r2SCAN+rVV10 gives the reaction Si-O + HBr → Si-Br + H-O of one molecule with one Si-O bond in SiOCN (amorphous, 11 at% H, model formula Si40O40N18C10H14) (for a single site chosen for its low-energy product, bond length 1.67 Å, the Si under attack bound to 3 O and 1 C and the departing O to 2 Si at 153° to that bond) (remark: this method missed its lab check on reaction energies; the glass is a bond-switching model) a free energy of reaction (each gas at 1 bar, 25 °C) of 0.23 eV, a free energy of reaction (each gas at 1 bar, 400 °C) of 0.79 eV and a free energy of reaction (each gas at 1 bar, 900 °C) of 1.51 eV. r2SCAN + T-matrix and Boltzmann transport gives Zn replacing In (Zn_In) in cubic indium sesquioxide (C2 In site, charge state +3, 2 unpaired electrons, phonon scattering by free carriers neglected, 1e20 cm⁻³ defects) (remark: this method missed its lab check on dopants that give free carriers; leaves out scattering by the defect's spin or reorientation; rough, as an atom is too loosely held to be harmonic; sensitive to a small gap between the defect's levels) a mean phonon-defect scattering rate from the mass change alone (0.5 THz) of 0.0029 ns⁻¹, a mean phonon-defect scattering rate from the mass change alone (1 THz) of 0.044 ns⁻¹, a mean phonon-defect scattering rate from the mass change alone (1.5 THz) of 0.22 ns⁻¹, a mean phonon-defect scattering rate from the mass change alone (2 THz) of 0.72 ns⁻¹, a mean phonon-defect scattering rate from the mass change alone (3 THz) of 4.2 ns⁻¹ and a mean phonon-defect scattering rate from the mass change alone (4 THz) of 17 ns⁻¹. r²SCAN predicts that W substituting for C at the 90° Shockley partial in cubic carbon (C) (Fd-3m, #227) (Burgers vector 1/6⟨112⟩, line along ⟨110⟩, glide plane (111), core structure: glide set, with the double-period reconstruction, one defect per 10.1 Å of line) has a distance from W to its nearest atom (in the bulk, charge 0) of 1.86 Å, a Löwdin charge of W (in the bulk, charge 0) of 0.85 e, a Hirshfeld moment of W (in the bulk, charge 0) of 1.30 μB and a relaxation volume (in the bulk, charge 0) of 15.5 Å³. HSE06 + one-dimensional multiphonon theory predicts that Hg replacing Sn (Hg_Sn) in rutile stannic oxide (N↑ − N↓ equivalent to 1 μB at q = -1 and 0 μB at q = -2) (remark: such values missed their lab check badly, and real capture can be far faster) has a direct multiphonon capture cross-section at 300 K (electron capture at charge -1) of 3.8e-18 cm², a direct multiphonon capture cross-section at 150 K (electron capture at charge -1) of 1.8e-18 cm², a direct multiphonon capture cross-section at 450 K (electron capture at charge -1) of 4.9e-18 cm², a direct multiphonon capture coefficient at 300 K (electron capture at charge -1) of 9.4e-11 cm³/s and an activation energy of the capture cross-section near 300 K (electron capture at charge -1) of 0.02 eV. TASK gives C on O's site near the interface of amorphous Al2O3 on amorphous In3GaZn2O8 (5.3 Å into the amorphous In3GaZn2O8 from interface 1) (remark: one site in one model; one charge is only metastable; includes a wider rearrangement of the stack; an unsure charge correction; the same calculation in HSE06 missed its lab check) a transition level above valence band of amorphous In3GaZn2O8 (+6/+5) of 4.03 eV. r²SCAN predicts that a Zn atom (bonded to 4 O; 2.98 Å from the defect) at interstitial H (charge +1; as a hydroxyl; nearest metals Ga at 2.5 Å, In at 2.6 Å, In at 2.7 Å, In at 2.8 Å and In at 2.8 Å) in amorphous In-Ga-Zn-O (In:Ga:Zn = 3:2:1) (remark: not checked against measurements; a learned potential made the glass; without the cell's charged background, about 0.2 eV higher per unit of positive charge; with the core hole its sign may differ) has an initial-state Zn 1s binding-energy shift (relative to its element's mean in the defect-free film) of -0.06 eV and an initial-state Zn 1s binding-energy shift (relative to the same atom without the defect) of -0.06 eV. harmonic transition-state theory on optB88-vdW//rev-vdW-DF2 predicts that the elementary step RuCl2(CO)3* → RuCl(CO)3* + Cl* on the Al-terminated (100) surface of RuAl at a preadsorbed Al coverage of 14.9 nm⁻² (supercell area of 1.07 nm²) (remark: the same calculation in rev-vdW-DF2 missed its lab check on clean surfaces' barriers; the layer is metastable; a lower path, on which other bonds change too, may exist; may be too fast, as any rise to the separated fragments isn't counted) has a log10 of the reaction probability per collision from the gas (300 °C) of 0.0. r2SCAN+rVV10 gives the reaction SiH2Br2(g) → SiH2Br* + Br* (dissociative adsorption) at neighbouring atoms of two dimers in one row (bare Si and bare Si) on otherwise H-covered Si(001)-2×1 (2.36 nm² cell) a zero-point correction to the activation barrier (from the adsorbed state) of -0.01 eV, a zero-point correction to the transition-state energy (relative to the separated reactants) of -0.01 eV, a zero-point correction to the adsorption energy before reaction of 0.00 eV and a zero-point correction to the reaction energy (from the separated reactants to the product) of 0.02 eV.